Calculated properties

orthorhombic lead indium oxide Pb₂In₂O₅ in Ima2 by DFT (r2SCAN) => calculated bandgap energy 1.7 eV